Calculated properties

Crystal  System  Theory  Remark  Ga 1s BE shift (initial state only) vs. mean Ga BE of the defect-free film [eV]  Initial-state Ga 1s core-level shift (CLS) from the same atom's binding energy in the pristine structure [eV]
a-Ga2O3  Ga atom (bonded to 4 O; 3.98 Å from the defect) at interstitial H (charge -1; as H on metal; nearest metals Ga at 1.6 Å, Ga at 2.2 Å, Ga at 2.5 Å, Ga at 2.6 Å and Ga at 3.2 Å)  r²SCAN  not checked against measurements; a learned potential made the glass; usually not the lowest form at this charge; includes a lasting rearrangement of the glass; without the cell's charged background, about 0.2 eV higher per unit of positive charge; with the core hole its sign may differ  -0.08  -0.47
a-InGaZnO4  Ga atom (bonded to 5 O; 2.46 Å from the defect) at interstitial H (charge -1; as a hydroxyl; nearest metals Ga at 2.4 Å, Ga at 2.5 Å, Zn at 2.8 Å, Ga at 2.9 Å and Ga at 3.1 Å)  r²SCAN  not checked against measurements; a learned potential made the glass; metals trap two of the electrons, and in HSE06 such forms are almost never as stable as charge +1; without the cell's charged background, about 0.2 eV higher per unit of positive charge; with the core hole its sign may differ  0.43  0.47